Compound & System & Theory & Remark & Result \\
\hline
gaseous AlH(CH3)(OOH) & - & ωB97X-D3(BJ) & - & μ 1.35 D \\
pristine (-111) facet of m-HfO2 & surface O atom (bonded to 2 Hf, and to Nb of the adsorbate; 0.2 Å above the adsorbate-free surface's top heavy atom) beside reacted NbCl5 (split into Cl4Nb (on Hf and O) and Cl (on Hf)), surface coverage 0.76 nm⁻² & HSE06 ΔSCF on r2SCAN+rVV10 geometries & its lab check passed, but had no case like this; other products may be lower & O 1s BE (vs. E_vac of the adsorbate-free surface, one-point calibration to experiment) 536.17 eV; O 1s binding energy shift relative to the substrate peak 0.68 eV \\
monoclinic zirconium oxide & substitutional Hg impurity at the Zr site, charge -1, spin 1/2, about C1 symmetry, nucleus: O with 3 Zr at 2.15 to 2.24 Å and 1 Hg at 2.32 Å, 2.66 Å from the atom with the most spin & HSE06 & this charge is never the stable one & ¹⁷O hyperfine coupling (Axx + Ayy + Azz)/3 -22.5 MHz; axial component of the ¹⁷O hyperfine tensor, (A∥ − A_iso)/2 -17.0 MHz; e²qQ/h for ¹⁷O -2.55 MHz; asymmetry parameter η 0.15; spin density integrated over the atom's Voronoi cell 0.101 electrons; s-orbital spin population in the atom's PAW sphere 0.003 electrons \\
Mo (bcc) sigma-5 (210)[001] symmetric tilt boundary containing Ca & Γ = 1/0.89 atoms/nm² & r²SCAN & not checked against measurements & FS segregation energy with the solute in its most stable site on either fracture surface, substitutional site in bulk Mo as zero (negative = bound) -4.74 eV \\